First-principles data

Ga4Al3P3Sb4 in R3m
functional: GGA-PBEsol
elastic stiffness coefficient c33: 127.8 GPa
elastic stiffness coefficient c44: 30.94 GPa
Poisson's ratio (Voigt–Reuss–Hill average): 0.269
empirically estimated Vickers hardness: 5.089 GPa

L12 MnPt₃ in Pm3̄m, No. 221, cobalt-for-manganese substitution, 11.1% Co-doped
functional: GGA-PBEsol
DOS near EF (about ±0.4 eV): 0.887 states/eV per atom
electron spin polarization in an energy window around EF: 13.63 %
net μ_spin per cell: 37.24 μ_B
largest atomic spin magnetic moment: 3.786 μ_B

Ruddlesden-Popper strontium orthotitanate, (001) surface, 12.5 Å thick film
functional: GGA-PBEsol
E_vac − E_VBM: 4.10 eV

AuInCr₄S₈ in F4̄3m, No. 216, neutral missing sulfur atom (next to 3 Cr and 1 In), 28-atom cell, μi = μi(pure element)
functional: r²SCAN-L
remark: doubtful: it includes the strain energy of another functional's geometry
formation enthalpy: 2.58 eV

Rb₂CaZn₂S₄ in C2/m, No. 12, (010) surface, 5.9 Å thick film
functional: r²SCAN
conduction band minimum below the vacuum level: 2.41 eV

HfTiFeIr in F4̄3m, No. 216, neutral missing hafnium atom, periodic cell with 32 atoms
functional: SCAN+rVV10
remark: doubtful: a reported test of magnetic order or of stability may not show what is said of it
net μ_spin per cell: 5.263 μ_B

Ba₃PtO₄ in I4/mmm, No. 139, lithium-for-platinum substitution, site fraction 1/4
functional: r²SCAN
energy of substitution: 0.15 eV

ordered In₀.₆₂₅Al₀.₃₇₅Sb in Amm2, No. 38, tin-for-antimony substitution (site 4 of 6), site fraction 1/16
functional: HSE
theoretical largest eigenvalue gap in the neighborhood of the Fermi level: 0.661 eV
theoretical occupied-unoccupied gap: 0.000 eV